Computed values

Formula & Symmetry & Case & Functional & Mean density of states in a window of roughly ±0.4 eV centred on E_F [states/eV per atom] \\
\hline
Y2Au3Ga4Al & C222, #21 & Zr atom occupying an Y lattice site, substituted fraction x = 1/6 & r2SCAN meta-GGA & 0.335 \\
Ba4Pd3 & I-43d & neutral Ba vacancy, 28-atom cell & r2SCAN meta-GGA & 0.504 \\